With r2SCAN+rVV10, we obtain for the ligand transfer F* + HCOOH → HCOO* + HF, which hands HCOO to a top Si atom (originally bonded to 3 O and 1 F) on (101) surface of α-cristobalite SiO$_2$ with 4.9 F/nm² (surface unit cell of 1.63 nm²) a bond length of the newly formed O–Si bond in the product state of 1.65 Å.